Compound, Symmetry, Functional, Result
FePSe, P21/c, r²SCAN, mean Bader basin volume V_Bader of Fe 9.9 Å³; mean Bader basin volume V_Bader of P 15.6 Å³; mean Bader basin volume V_Bader of Se 17.8 Å³
CsNa2Fe3(P2O7)2Cl, C2/c, r2SCAN+U shifted to the HSE06 gap, "n (E ∥ c, λ = 589 nm) 1.68; refractive index n at 589 nm for polarisation normal to (100) 1.70; index of refraction along b at a wavelength of 589 nm 1.71"
La4AuAsS2, P2/m, r2SCAN+rVV10, unscreened plasma energy of the conduction electrons 2.32 eV; lowest of the three principal unscreened plasma energies 2.02 eV; lowest plasmon energy 11.80 eV; solar absorptivity of the opaque material 58 %; visible light transmittance of a 10 nm film 66 %; width of the hyperbolic frequency range 0.00 eV
C11H11N3O4, P-1, r2SCAN + SOC, spin splitting ΔE_VB 0.00 meV; valence-band spin-splitting coefficient α 0.00 eV Å; conduction-band spin splitting 0.00 meV; coefficient α of the linear-in-k spin splitting in the conduction band 0.00 eV Å
sodium indium zirconium bromide NaInZrBr6, P-31c, r2SCAN+rVV10, E above hull 33 meV/atom; cohesive energy of the solid 3.51 eV per atom; crystal density 3.93 g/cm3
intermetallic BaInBi4, F-43m, r2SCAN+rVV10, PDOS(E_F) of barium 5d orbitals per eV per atom of Ba 0.39; PDOS(E_F) of indium 5s orbitals per eV per atom of In 0.020; PDOS(E_F) of indium 5p orbitals per eV per atom of In 0.30; PDOS(E_F) of bismuth 6s orbitals per eV per atom of Bi 0.030; PDOS(E_F) of bismuth 6p orbitals per eV per atom of Bi 0.39
Tl3Bi(PO4)2, P-3m1, r²SCAN, electron density-of-states effective mass 3.6 m₀; effective density of states for electrons at T = 300 K 1.7e+20 cm^-3; CB1–CB2 separation 0.00 eV; effective mass of holes 2.0 m₀; hole DOS effective mass 5.4 m₀; hole effective density of states (Nv) at 300 K 3.2e+20 cm^-3
intermetallic TiVCo, Cmcm, r²SCAN, local magnetic moment on Ti -0.18 Bohr magnetons; local magnetic moment on V -0.06 Bohr magnetons; local magnetic moment on Co 1.33 Bohr magnetons
Ca3PtAl3Si2, P-62m, r²SCAN, calculated bandgap energy 0.00 eV
potassium silver scandium telluride KAgScTe3, P21/m, r2SCAN+rVV10, N(E_F) with SOC 0.30 per eV per atom
Ba3BiO6, R-3, HSE06, calculated bandgap energy 0.34 eV
dizirconium carbide, P42/mnm, r²SCAN, mean Bader basin volume V_Bader of Zr 17.6 Å³; mean Bader basin volume V_Bader of C 16.3 Å³
rubidium hexafluororuthenate(V), R-3m, r2SCAN shifted to the HSE06 gap, refractive index extrapolated to infinite wavelength 1.62; electronic dielectric constant 2.64; index of refraction n for 589 nm light 1.65; static electronic birefringence 0.016; 589 nm birefringence 0.016; reciprocal dispersive power 29
intermetallic Hf3Ag2, I4/mmm, r²SCAN, elastic constant C11 167 GPa; elastic constant C12 92.4 GPa; elastic constant C13 105 GPa; elastic constant C33 137 GPa; elastic constant C44 79.9 GPa; elastic constant C66 69.3 GPa
potassium pentadecaphosphide, P-1, r2SCAN+rVV10 shifted to the HSE06 gap, refractive index extrapolated to infinite wavelength 2.82; electronic dielectric constant 7.96; index of refraction n for 589 nm light 3.16; static electronic birefringence 0.375; 589 nm birefringence 0.583; threshold energy for direct absorption of 1 per micrometer 2.33 eV
intermetallic Ca5Au12Al2, C2/m, r²SCAN, atomic volume 20.9 Å3/atom
intermetallic MgPd2Ag6, C2/m, r²SCAN, "CIELAB lightness L* 83; colour parameter a* 6; CIELAB b* (+ yellow, − blue) 8; chroma C* 11"
barium yttrium manganese telluride BaYMnTe4, P21/m, HSE06, calculated direct band gap 0.58 eV
TaVIr2, P4/mmm, r²SCAN, elastic constant C11 518 GPa; elastic constant C12 136 GPa; elastic constant C13 211 GPa; elastic constant C33 471 GPa; elastic constant C44 152 GPa; elastic constant C66 79.9 GPa
TiSn2Se6, C2/m, r2SCAN+rVV10, B/G 1.75; longitudinal acoustic velocity 3.22 km s⁻¹; S-wave velocity V_S 1.84 km s⁻¹; mean acoustic wave velocity 2.04 km s⁻¹; Θ_D 207 K; amorphous limit of the lattice thermal conductivity 0.44 W m-1 K-1
intermetallic Y2Au2Zn3, C2/m, r²SCAN, width of the hyperbolic frequency range 0.00 eV; mean imaginary dielectric constant ε₂ due to interband transitions at wavelengths of 800 to 2500 nm 49
intermetallic Fe3Co2Ni3, Immm, r²SCAN, σ_abs/V for a small spherical nanoparticle in water at λ = 400–700 nm 13 μm²/μm³; σ_abs/V for a small spherical nanoparticle in water at λ = 700–1350 nm 4.7 μm²/μm³
Cr3W(PO4)6, P1, r2SCAN+U, 2p orbital population per O atom (occupied states) 5.0; band center ε_2p − E_VBM of occupied O states -3.45 eV
YV6Sn2Ge4, P6/mmm, r²SCAN, shear modulus G 102 GPa; Young modulus 249 GPa; Poisson's ratio ν 0.22; crystal density 7.22 g/cm3; bulk modulus B 147 GPa; universal anisotropy index A^U 0.08